Compound & System & Theory & Remark & IR intensity loss per cell (equivalent single line of the same peak height) [km/mol] \\
\hline
(101) surface of α-cristobalite SiO2 with 4.9 Q³ silanols/nm² & loss peak (mostly the O-H stretch of weakly hydrogen-bonded OH bonded to Si) in the infrared difference spectrum (after less before, reacting groups only, field normal to the surface, 20 cm-1 line width) of the step O-H* + GaMe3 → O-GaMe2* + CH4, 1.6 nm² per periodic cell & r2SCAN+rVV10 & not checked against measurements; the product may have lower forms & 18 \\
Si(110) surface with all other sites capped by H & loss peak (mostly the symmetric Si-H stretch of SiH3 bonded to Ge) in the infrared difference spectrum (after less before, reacting groups only, field normal to the surface, 20 cm-1 line width) of the step SiH3* → SiH* + H2(g) (at two bonded surface atoms (Ge-SiH3 and Ge-H)), 1.3 nm² per periodic cell & r2SCAN+rVV10 & not checked against measurements; this method's intensities are noisy on Si and Ge, and weak ones by twofold or more; the product may have lower forms & 30 \\